fluorinated bixbyite Y2O3(111), with 3.1 bridging F per nm², surface Y atom (bonded to 5 O, and to S of the adsorbate; 1.4 Å below the adsorbate-free surface's top heavy atom; one of 3 alike) beside reacted EtSH (split into C2H5S (on Y) and H (on O)), coverage 0.52 per nm² by HSE06 ΔSCF on r2SCAN+rVV10 geometries (remark: its lab check passed, but had no case like this; its calibration, in a metal, may not carry over; other products may be lower; less sure for a transition metal in a compound) => binding energy Eb of the yttrium 3d5/2 level with respect to the vacuum level of the surface without adsorbates (calibrated to one measured line) 161.39 eV
a free-standing (210) film of 8 cation layers cut from antipolar orthorhombic (Pbca) HfO2, indexed on a 10.0 × 5.2 × 5.0 Å cell, with 6 H2O taken up on each face per 73 Å² cell by r2SCAN+rVV10 (remark: not checked against measurements) => average bond length d_avg between surface OH and its 3 coordinating cations 2.25 Å, mean Bader charge qB of surface OH species shared by 3 metal centres -0.68 e, average metal–H2O bond length of surface μ_1-H2O 2.20 Å, mean Bader charge qB of surface H2O ligands bound to 1 metal centre -0.01 e
cluster of 2 Au atoms on the bare RuAl(110) surface, lowest form found, unreacted with the surface by DFT (PBEsol) (remark: the same calculation in r2SCAN+rVV10 missed its lab check) => energy gain per atom on clustering of isolated adatoms (positive if clustering is favorable) 0.11 eV, adatom detachment energy (one atom, final state an isolated adatom) 0.21 eV, formation energy per atom relative to the bulk metal 0.01 eV, E_bind per atom, free-atom reference (positive = stable) 3.73 eV
(001)Si/SiO2 structure (model no. 2), Si atom (bonded to 3 Si at 2.31 to 2.44 Å; 2.3 Å from the defect's centre; 0.8 Å into the Si from the interface) at interstitial H (charge 0; spin moment 1 μB; 0.1 Å into the Si from the interface) in a stack by HSE06 hybrid DFT (remark: one small model of the interface) => ground-state IAO charge of Si -0.12 e